Calculated properties

compound & symmetry & functional & result \\
\hline
hexagonal nickel(II) selenide & No. 194 & r²SCAN linear response & magnon bandwidth from linear-response theory 339 meV; linear-response Curie–Weiss temperature ΘCW -571 K; linear-response magnon speed 112.7 km s⁻¹ \\
CuSc2O4 & I4/mmm & r²SCAN linear response & magnon bandwidth from linear-response theory 556 meV; linear-response Curie–Weiss temperature ΘCW -160 K; linear-response magnon speed 177.1 km s⁻¹; Néel temperature in the mean-field approximation (linear response) 485 K \\
Ca3Co2O5Br2 & No. 139 & r²SCAN linear response & magnon bandwidth from linear-response theory 212 meV; linear-response Curie–Weiss temperature ΘCW -1384 K; linear-response magnon speed 73.2 km s⁻¹ \\
CaMnO3 & Pm-3m & r²SCAN linear response & magnon bandwidth from linear-response theory 55 meV; linear-response Curie–Weiss temperature ΘCW -535 K; linear-response magnon speed 16.4 km s⁻¹ \\